Computed values

Q: What does r²SCAN+rVV10 give for Y8SbAs3Te4 [R-3m]?
A: The DOS(E$_{F}$) (with SOC) is 0.38 per eV per atom.